## Hf2CuGa3 (Cm), (31-2) surface
r2SCAN meta-GGA results
surface energy: 1.73 J/m²